- wurtzite MgSe in P63mc, +0.75% uniaxial strain along [11-20]: LDA V/N 25.4 Å3/atom
- Zn4STe3 in I-42m: HSE06 V/N 26.5 Å3/atom